Calculations on Hg3SeTe2 [P3m1] with DFT-PBEsol yield a cell volume per atom of 32.8 Å³/atom.

Calculations on TaGeC2 (10-10) [#186] (14.1 Å thick film) with r2SCAN+rVV10 (remark: doubtful: it includes the strain energy of another functional's geometry) yield a specific surface energy of 1.87 J/m2.